Calculated properties

PET-MAD-S 1.6+D3(BJ) (machine-learned potential) gives TiSe5 [Cmcm, No. 63] (+1.2% biaxial strain in the (010) plane) a volume of 24.7 Å³ per atom. HSE06 hybrid DFT gives Hf2Si [P-62m, No. 189] a density of states within about 0.2 eV of the Fermi level of 0.292 states/eV per atom, a shear modulus (Hill average) of 95.12 GPa, a Young's modulus (Hill average) of 234.4 GPa, an energy relative to the I4/mcm structure of 81.29 meV/atom, a Poisson's ratio (Hill average) of 0.232 and a longitudinal speed of sound in a polycrystal of 4.926 km/s. DFT (PBEsol) gives Gd3Si7 [Cmmm, No. 65] a lowest optical phonon at the zone centre (negative if imaginary) of -36.16 cm⁻¹. r2SCAN+D3(BJ) predicts that Ge4H11NO2Te [Pmn2_1, No. 31] has a calculated band gap of 2.94 eV. TASK gives TlMoOCl4 [C2, No. 5] (+1% uniaxial strain along [001]) a largest spin moment on one atom of 0.954 μB. DD-r2SCANH predicts that C25H23NS [C2, No. 5] has a calculated smallest direct gap of 3.786 eV. mBEEF gives SnGeO4 [Cmmm] (+1.2% biaxial strain in the (100) plane) a calculated band gap of 1.45 eV. TM predicts that SbSBr [P3m1, No. 156] has an onset of strong absorption (10 per μm) of 1.837 eV, a reflectance at 589 nm of 33.41 %, a refractive index at 589 nm of 3.631, an extinction coefficient at 589 nm of 0.604, a refractive index at 193 nm of 1.027 and an extinction coefficient at 193 nm of 2.032. vdW-DF2 gives HfNi2Si2 [I4/mmm] (-1.5% uniaxial strain along [100]) a volume of 14.3 Å³ per atom. r2SCAN meta-GGA gives ordered Sn0.5Ge0.5 [F-43m, No. 216] a volume of 28.8 Å³ per atom. PBEsol+D3(BJ) gives SbAs [Pmma] (Pmma order with 33% unlike pairs) (remark: doubtful: it includes the strain energy of another functional's geometry) an energy relative to the Imm2 order of 86.81 meV/atom. revTPSS gives W2Ta5 [I4/mmm, No. 139] a density of states within about 0.2 eV of the Fermi level of 0.950 states/eV per atom. GW (G₀W₀@HSE06) predicts that ordered Mg0.5Cd0.5S [P3m1, No. 156] has a calculated band gap of 3.74 eV. DFT (PBEsol) gives Pb2Cr3As2O2 [I-4m2] (-3% biaxial strain in the (001) plane, other dimensions held) a net magnetic moment of 0.37 μB per atom. LAK gives MnV2Ti [Fm-3m, No. 225] (on the lattice of TiV2Mo) (remark: doubtful) a calculated band gap of 0.00 eV. DFT (PBEsol) gives Co2Ru3Ni [Amm2, No. 38] a density of states within about 0.2 eV of the Fermi level of 1.211 states/eV per atom, a spin polarisation near the Fermi level of -7.31 % and a largest spin moment on one atom of 1.099 μB.